## interstitial hydrogen in amorphous InGaZnO4 quenched at 270 K/ps, sample-averaged
DD-PBE0 + transition-state theory with r2SCAN prefactors results
remark: a learned potential made the glass; the activation energy is too high, to judge by measurements
common logarithm of the defect's diffusion coefficient in cm² s⁻¹, charge state +1, 100 °C: -19.2
common logarithm of the defect's diffusion coefficient in cm² s⁻¹, charge state +1, 200 °C: -15.4
common logarithm of the defect's diffusion coefficient in cm² s⁻¹, charge state +1, 300 °C: -13.0
common logarithm of the defect's diffusion coefficient in cm² s⁻¹, charge state +1, 400 °C: -11.3